Simulation summary

Crystal, Case, Functional, Remark, "Infrared intensity (per cell, field normal to the surface) [km/mol]"
clean Si(001)-2×1, "band of the Si-H stretch of SiH2 bonded to Cl and Si (2 modes per cell) at the reacting site after the step SiH3Cl(g) → SiH2Cl* + H* (at the two atoms of one dimer (bare Si and bare Si)), 2.4 nm² cell", r2SCAN+rVV10, "not checked against measurements; this method's intensities are noisy on Si and Ge, and weak ones by twofold or more; the product may have lower forms", 33